When gaseous TaCl4(OH) (name: tetrachloro(hydroxo)tantalum) is calculated with ωB97X-D3(BJ), the zero-point energy is 0.510 eV, the lowest harmonic wavenumber is 67 cm-1 and the highest harmonic wavenumber is 3893 cm-1.
When gaseous NF2Br (name: bromodifluoroamine) is calculated with ωB97X-D3(BJ), the zero-point energy is 0.239 eV.
We ran ωB97X-D3(BJ) on gaseous SiH3(iPr-amd)⁻ (doublet, anion of: (N,N'-diisopropylacetamidinato)silane) (remark: the ion is at best metastable) and found that its zero-point energy is 7.274 eV.
When gaseous HfMe2 (name: dimethylhafnium) is calculated with ωB97X-D3(BJ), the zero-point energy is 1.806 eV.
When gaseous GaMeCl⁺ (singlet, cation of: chloro(methyl)gallium) is calculated with ωB97X-D3(BJ), the zero-point energy is 1.028 eV, the lowest harmonic wavenumber is 126 cm-1 and the highest harmonic wavenumber is 3184 cm-1.
We ran ωB97X-D3(BJ) on gaseous SnH2Cl⁺ (singlet, cation of: chlorodihydridotin) and found that its zero-point energy is 0.392 eV.
When gaseous FeH(CO)4⁺ (singlet, cation of: tetracarbonylhydridoiron) is calculated with ωB97X-D3(BJ), the zero-point energy is 1.150 eV.
We ran ωB97X-D3(BJ) on gaseous BCl2(OEt)⁻ (doublet, anion of: dichloro(ethoxy)borane) (remark: the ion is at best metastable) and found that its zero-point energy is 2.065 eV.
We ran ωB97X-D3(BJ) on gaseous Ir(chd)⁻ (triplet, anion of: (1,3-cyclohexadiene)iridium) and found that its zero-point energy is 3.341 eV.
When gaseous CuH(vtms)⁺ (doublet, rearranged, cation of: hydrido(vinyltrimethylsilane)copper) is calculated with ωB97X-D3(BJ), the zero-point energy is 4.508 eV.
We ran ωB97X-D3(BJ) on gaseous AlHF⁻ (singlet, anion of: fluorohydridoaluminium) and found that its zero-point energy is 0.166 eV.
When gaseous TeMeBr⁻ (doublet, anion of: bromo(methyl)tellurium) is calculated with ωB97X-D3(BJ), the zero-point energy is 1.002 eV, the lowest harmonic wavenumber is 81 cm-1 and the highest harmonic wavenumber is 3187 cm-1.
We ran ωB97X-D3(BJ) on gaseous SeH(SiMe3)⁺ (doublet, cation of: hydrido(trimethylsilyl)selenium) and found that its zero-point energy is 3.249 eV.
We ran ωB97X-D3(BJ) on gaseous NiCl2(PH3)⁺ (doublet, cation of: dichloro(phosphine)nickel) and found that its zero-point energy is 0.865 eV, its lowest harmonic wavenumber is 40 cm-1 and its highest harmonic wavenumber is 2593 cm-1.
When gaseous Sn(OtBu)4⁻ (doublet, anion of: tetrakis(tert-butoxo)tin) is calculated with ωB97X-D3(BJ), the zero-point energy is 13.672 eV.
When gaseous MoMeCl⁺ (quartet, cation of: chloro(methyl)molybdenum) is calculated with ωB97X-D3(BJ), the zero-point energy is 0.958 eV, the lowest harmonic wavenumber is 110 cm-1 and the highest harmonic wavenumber is 3145 cm-1.